DFT results

compound; symmetry; case; theory; remark; isotropic ²⁹Si hyperfine parameter A_iso [MHz]; ²⁹Si dipolar hyperfine coupling T (A∥ = a_iso + 2T) [MHz]
diamond cubic Si; Fd-3m; In on Si's site, charge 0, spin 1/2, about Cs symmetry, nucleus: Si with 4 Si at 2.35 to 2.36 Å, 3.71 Å from the atom with the most spin, mean of 2 alike; HSE06; "the cell is far too small for this state; the isotropic part lacks core polarization"; -5.74; -4.47
HfSiO4; I41/amd; vacancy of O next to interstitial H, charge -2, spin 1/2, about C1 symmetry, nucleus: Si with 4 O at 1.58 to 1.64 Å, 3.23 Å from the atom with the most spin; PBEsol on HSE06 geometries; the isotropic part lacks core polarization; -14.1; -1.04
4H-SiC; -; C vacancy neighboring P replacing Si, 4H polytype, charge 0, spin 1/2, on the quasi-cubic site of C and the quasi-cubic site of Si, about Cs symmetry, nucleus: Si with 4 C at 1.88 to 1.89 Å, 3.06 Å from the atom with the most spin, mean of 2 alike; r2SCAN on HSE06 geometries; the isotropic part lacks core polarization; -31.9; -2.33
alpha-quartz SiO2; P3221; interstitial N, charge 0, spin 1/2, about C1 symmetry, nucleus: Si with 3 O at 1.60 to 1.61 Å and 1 N at 1.74 Å, 2.41 Å from the atom with the most spin; r2SCAN on HSE06 geometries; the isotropic part lacks core polarization; 19.3; 0.99
β-Si3N4; -; H interstitial neighboring C replacing Si, charge 0, spin 1/2, about Cs symmetry, nucleus: Si with 4 N at 1.72 to 1.80 Å, 2.93 Å from the atom with the most spin, mean of 2 alike; PBEsol on HSE06 geometries; "this charge is never the stable one; the isotropic part lacks core polarization"; -46.5; -3.09
sinoite (Si2N2O); -; P replacing Si, charge 0, spin 1/2, about C1 symmetry, nucleus: Si with 1 O at 1.63 Å and 3 N at 1.71 to 1.72 Å, 2.98 Å from the atom with the most spin; r2SCAN on HSE06 geometries; "this charge is never the stable one; the isotropic part lacks core polarization"; 5.82; -1.61
zinc-blende SiGe; -; Si vacancy neighboring P replacing Ge, an ordered alloy, charge -1, spin 1, about C3v symmetry, nucleus: Si with 4 Ge at 2.40 to 2.41 Å, 2.41 Å from the atom with the most spin, mean of 3 alike; HSE06; "the ground state is unsure; the isotropic part lacks core polarization"; -2.65; -1.10